Simulation summary

According to r²SCAN, an In atom (bonded to 5 O; 3.54 Å from the defect) at interstitial H (charge -1; as H on metal; nearest metals Ga at 1.5 Å, In at 3.0 Å, Ga at 3.2 Å, Ga at 3.4 Å and Ga at 3.5 Å) in low-density amorphous InGaZnO₄ (4.75 g/cm³) (remark: such values missed their lab check, which had only other elements; a learned potential made the glass; usually not the lowest form at this charge) has a ¹¹⁵In NMR quadrupolar coupling parameter C_Q of 121 MHz and an asymmetry parameter of the nuclear quadrupole interaction of 0.24. At the HSE06 on r2SCAN geometries level, an In atom (bonded to 5 O; 2.64 Å from the defect) at interstitial H (charge -1; as a hydroxyl; nearest metals In at 2.5 Å, In at 2.6 Å, In at 2.8 Å, Zn at 2.8 Å and Ga at 3.0 Å) in non-crystalline In–Ga–Zn oxide with [In]:[Ga]:[Zn] = 1:1:2 (remark: such values missed their lab check, which had only other elements; a learned potential made the glass; metals trap two of the electrons, and in HSE06 such forms are almost never as stable as charge +1; includes a lasting rearrangement of the glass) shows a ¹¹⁵In NMR quadrupolar coupling parameter C_Q of -134 MHz. At the r²SCAN level, an In atom (neighbours O at 2.04, 2.11, 2.21 and 2.36 Å; H at 1.82 Å; nearest metal Zn at 3.10 Å; 1.82 Å from the defect) at interstitial H (charge -1; as H on metal; nearest metals In at 1.8 Å, In at 2.1 Å, In at 2.7 Å, Zn at 3.1 Å and Zn at 3.4 Å) in amorphous In-Zn oxide (In:Zn = 2:1) (remark: such values missed their lab check, which had only other elements; a learned potential made the glass; usually not the lowest form at this charge) shows a ¹¹⁵In NMR quadrupolar coupling parameter C_Q of -374 MHz and an asymmetry parameter of the nuclear quadrupole interaction of 0.31. According to LAK on r2SCAN geometries, an In atom (bonded to 5 O at 2.05 to 2.32 Å) in amorphous In-Ga-Zn oxide (In:Ga:Zn = 3:1:2) (defect-free, quenched sample 1) (remark: such values missed their lab check, which had only other elements; a learned potential made the glass) has a ¹¹⁵In NMR quadrupolar coupling parameter C_Q of -423 MHz. At the LAK on r2SCAN geometries level, an In atom (bonded to 5 O at 2.10 to 2.18 Å) (the highest in coupling of 3 such) in amorphous In-Ga-Zn oxide (In:Ga:Zn = 10:1:1) (defect-free, quenched sample 2) (remark: such values missed their lab check, which had only other elements; a learned potential made the glass) shows a ¹¹⁵In NMR quadrupolar coupling parameter C_Q of 181 MHz. According to r2SCAN with semicore states, an In atom (bonded to 5 O at 2.06 to 2.16 Å) in amorphous InZnO_x (In/Zn = 1/1) (defect-free, melt-quenched sample 2) (remark: such values missed their lab check, which had only other elements; a learned potential made the glass) has a ¹¹⁵In NMR quadrupolar coupling parameter C_Q of 86 MHz. At the LAK on r2SCAN geometries level, an In atom (bonded to 6 O; 3.80 Å from the defect) at an O vacancy (charge +2; the missing O was bonded to 2 In and 1 Ga; nearest metals In at 2.2 Å, Ga at 2.9 Å, Zn at 3.2 Å, In at 3.4 Å and Ga at 3.8 Å) in amorphous In-Ga-Zn oxide (In:Ga:Zn = 2:1:1) (remark: such values missed their lab check, which had only other elements; a learned potential made the glass; the sign means little, as η is near 1) shows a ¹¹⁵In NMR quadrupolar coupling parameter C_Q of 221 MHz. According to r2SCAN with semicore states, an In atom (bonded to 6 O at 2.04 to 2.27 Å) in non-crystalline In–Ga–Zn oxide with [In]:[Ga]:[Zn] = 1:3:2 (defect-free, melt-quenched sample 5) (remark: such values missed their lab check, which had only other elements; a learned potential made the glass) has a ¹¹⁵In NMR quadrupolar coupling parameter C_Q of -133 MHz. According to HSE06 on r2SCAN geometries, an In atom (bonded to 5 O at 2.10 to 2.25 Å) in non-crystalline In–Ga–Zn oxide with [In]:[Ga]:[Zn] = 5:1:6 (defect-free, melt-quenched sample 2) (remark: such values missed their lab check, which had only other elements; a learned potential made the glass; the sign means little, as η is near 1) has a ¹¹⁵In NMR quadrupolar coupling parameter C_Q of -231 MHz. According to r²SCAN, an In atom (bonded to 6 O; 3.79 Å from the defect) at an O vacancy holding two H (charge 0; as two H on metals; the missing O was bonded to 4 In; nearest metals In at 2.0 Å, In at 2.2 Å, In at 2.3 Å, In at 2.6 Å and In at 3.7 Å) in am-In₂O₃ (remark: such values missed their lab check, which had only other elements; a learned potential made the glass) has a ¹¹⁵In NMR quadrupolar coupling parameter C_Q of 183 MHz and an asymmetry parameter of the nuclear quadrupole interaction of 0.76. At the LAK on r2SCAN geometries level, an In atom (bonded to 5 O at 2.12 to 2.16 Å) (the higher in coupling of 2 such) in non-crystalline In–Ga–Zn oxide with [In]:[Ga]:[Zn] = 4:2:3 (defect-free, melt-quenched sample 6) (remark: such values missed their lab check, which had only other elements; a learned potential made the glass) shows a ¹¹⁵In NMR quadrupolar coupling parameter C_Q of 247 MHz. According to LAK on r2SCAN geometries, an In atom (bonded to 6 O; to 5 O without the defect; 3.49 Å from the defect) at interstitial H (charge -1; as a hydroxyl; nearest metals Zn at 2.3 Å, In at 2.5 Å, In at 2.6 Å, In at 2.6 Å and In at 2.8 Å) in amorphous In-Ga-Zn oxide (In:Ga:Zn = 4:1:1) (remark: such values missed their lab check, which had only other elements; a learned potential made the glass; it may ionize in a larger cell; metals trap two of the electrons, and in HSE06 such forms are almost never as stable as charge +1) has a ¹¹⁵In NMR quadrupolar coupling parameter C_Q of 270 MHz. At the HSE06 on r2SCAN geometries level, an In atom (bonded to 6 O; 3.67 Å from the defect) at an O vacancy (charge +2; the missing O was bonded to 2 In and 1 Ga; nearest metals In at 2.4 Å, In at 2.5 Å, Ga at 3.0 Å, In at 3.2 Å and Ga at 3.4 Å) in amorphous InGaO_x (In/Ga = 3/1) (remark: such values missed their lab check, which had only other elements; a learned potential made the glass; the sign means little, as η is near 1) shows a ¹¹⁵In NMR quadrupolar coupling parameter C_Q of -221 MHz. At the HSE06 on r2SCAN geometries level, an In atom (bonded to 5 O; to 6 O without the defect; 2.35 Å from the defect) at an O vacancy holding one H (charge +1; as H on metal; the missing O was bonded to 3 In and 1 Ga; nearest metals Ga at 1.8 Å, In at 2.2 Å, In at 2.3 Å, In at 2.3 Å and In at 3.4 Å) in non-crystalline In–Ga–Zn oxide with [In]:[Ga]:[Zn] = 5:1:3 (remark: such values missed their lab check, which had only other elements; a learned potential made the glass) shows a ¹¹⁵In NMR quadrupolar coupling parameter C_Q of 153 MHz. At the LAK on r2SCAN geometries level, an In atom (bonded to 6 O at 2.10 to 2.51 Å) in amorphous In-Ga-Zn oxide (In:Ga:Zn = 3:1:1) (defect-free, quenched sample 4) (remark: such values missed their lab check, which had only other elements; a learned potential made the glass) shows a ¹¹⁵In NMR quadrupolar coupling parameter C_Q of 182 MHz. At the r²SCAN level, an In atom (bonded to 5 O; 3.74 Å from the defect) at an O vacancy (charge +2; the missing O was bonded to 2 In and 1 Ga; nearest metals In at 2.0 Å, In at 2.4 Å, Ga at 2.6 Å, Ga at 3.0 Å and Ga at 3.4 Å) in non-crystalline In–Ga–Zn oxide with [In]:[Ga]:[Zn] = 3:2:1 (remark: such values missed their lab check, which had only other elements; a learned potential made the glass; the sign means little, as η is near 1) shows a ¹¹⁵In NMR quadrupolar coupling parameter C_Q of -151 MHz and an asymmetry parameter of the nuclear quadrupole interaction of 0.96.